Calculated properties

Q: What does r2SCAN give for the (100) surface of half-Heusler TaCoSn (outermost layer a half layer of Co, subsurface TaSn, from the bulk band edges)?
A: The electron affinity is 3.23 eV.

Task: estimate the HSE06 result for the (10-11) surface of Ca3GeN3 in R-3, no. 148 (outermost layer Ca, subsurface N, from the bulk band edges).
Answer: electron affinity 1.58 eV

Task: estimate the HSE06 result for the (001) surface of Mg2PdF8 in C2/m, no. 12 (outermost layer 2 F, subsurface MgF2, from the bulk band edges).
Answer: electron affinity 6.45 eV

Task: estimate the r2SCAN result for the (010) surface of Ca2P2Se6 in P21/c, no. 14 (outermost layer Se, subsurface Se and CaP, from the bulk band edges).
Answer: electron affinity 3.57 eV

Q: What does HSE06 give for the (001) surface of Y2HfO5 in Cmcm (ending in Y over O, from the bulk band edges)?
A: The electron affinity is -0.57 eV.

Task: estimate the r2SCAN result for the (010) surface of BaCaGaF7 in P2/c (ending in half a plane of F over 2 F, from the bulk band edges).
Answer: electron affinity 1.97 eV

Task: estimate the r2SCAN+rVV10 result for the (111) surface of spinel Y2CdS4 in Fd-3m (ending in half a plane of Y over Cd, from the bulk band edges).
Answer: electron affinity 3.44 eV

Task: estimate the r2SCAN result for the (010) surface of AlVMoO7 in Pnma, no. 62 (outermost layer a half layer of O, subsurface a half layer of O, AlVMoO3, 2 O, 2 O and AlVMoO3, from the bulk band edges).
Answer: electron affinity 6.25 eV

Q: What does r2SCAN give for the (100) surface of cubic antiperovskite Ca3GeO in Pm-3m (ending in half a plane of Ca2O over CaGe, from the bulk band edges) (remark: The ionisation energy lies outside the usual range, so it may be wrong)?
A: The electron affinity is 1.33 eV.

Q: What does HSE06 give for the (110) surface of Sr2Ta2O7 in Cmcm, no. 63 (outermost layer a half layer of O, subsurface Ta, 2 O, Ta, 2 O and Sr, from the bulk band edges)?
A: The electron affinity is 2.35 eV.

Q: What does HSE06 give for the (001) surface of BaBi2F8 in C2/m, no. 12 (outermost layer a half layer of BaF2, subsurface F, from the bulk band edges)?
A: The electron affinity is 1.65 eV.

Q: What does HSE06 give for the (110) surface of Ba4AgAuO6 in Cmcm (ending in Ag over O and 2 Ba, from the bulk band edges)?
A: The electron affinity is 0.87 eV.

Q: What does r2SCAN+rVV10 give for the (110) surface of Ag2CdGeTeSe3 in Cm, no. 8 (outermost layer a half layer of Se, subsurface Cd, from the bulk band edges)?
A: The electron affinity is 5.17 eV.

Q: What does HSE06 give for the (110) surface of alpha-MnSO4 (outermost layer O, subsurface S and 2 O, from the bulk band edges)?
A: The electron affinity is 4.14 eV.

Q: What does HSE06 give for the (110) surface of Ba2ZnSb2 in Ibam, no. 72 (outermost layer Ba, subsurface Sb, from the bulk band edges)?
A: The electron affinity is 1.90 eV.

Task: estimate the r2SCAN result for the (12-32) surface of AlCr3VS8 in R3m, no. 160 (outermost layer S, subsurface CrS (out of Cr2S3), VS2 (out of CrVS4) and Al, from the bulk band edges).
Answer: electron affinity 5.59 eV

Task: estimate the r2SCAN+rVV10 result for the (001) surface of Sn2Se3 in Pnma (ending in Se over Sn, from the bulk band edges).
Answer: electron affinity 4.86 eV

Task: estimate the r2SCAN+rVV10 result for the (100) surface of Bi2GeS4 in Pnma, no. 62 (outermost layer S, subsurface Ge, from the bulk band edges).
Answer: electron affinity 4.55 eV

Task: estimate the HSE06 result for the (110) surface of Gd2HfO5 in Cmcm, no. 63 (outermost layer 3 O, subsurface Hf, from the bulk band edges).
Answer: electron affinity 1.20 eV

Task: estimate the HSE06 result for the (100) surface of Al2SbAs in P-4m2, no. 115 (outermost layer AlAs, subsurface AlSb, from the bulk band edges).
Answer: electron affinity 3.91 eV

Task: estimate the HSE06 result for the (21-34) surface of KTlO2 in R-3m, no. 166 (outermost layer KTlO2, subsurface KTlO2, from the bulk band edges).
Answer: electron affinity 3.19 eV

Task: estimate the r2SCAN+U result for the (311) surface of Sr2MnZrO6 in Fm-3m, no. 225 (outermost layer SrO2 (out of SrO3), subsurface Zr, from the bulk band edges).
Answer: electron affinity 3.46 eV

Task: estimate the r2SCAN result for the (10-11) surface of Ba3V2O3S4 in P63, no. 173 (outermost layer BaS, subsurface S, from the bulk band edges).
Answer: electron affinity 3.49 eV

Q: What does HSE06 give for the (11-20) surface of BaZn(BO3)F in P-6, no. 174 (outermost layer O, subsurface O and BaZnBF, from the bulk band edges)?
A: The electron affinity is 1.99 eV.